non-crystalline InGaZnO4, O atom (bonded to 1 In and 3 Zn; 3.14 Å from the defect) at interstitial H (charge -1; as H on metal; nearest metals Zn at 1.6 Å, Zn at 1.8 Å, In at 2.7 Å, In at 2.7 Å and Zn at 3.2 Å)
functional: HSE06 on r2SCAN geometries
remark: such values missed their lab check; a learned potential made the glass; usually not the lowest form at this charge; includes a lasting rearrangement of the glass
quadrupole coupling C_Q of ¹⁷O: 4.29 MHz